Computed values

Zn3MnFe8O16 [P-4m2] was studied in r2SCAN+U, where its net moment equals 0.00 μB/atom.
Within HSE06, CdGa₄As₄Se [R3m, No. 160] is found to have a theoretical least direct gap of 1.20 eV and a theoretical band gap with spin-orbit coupling of 1.09 eV.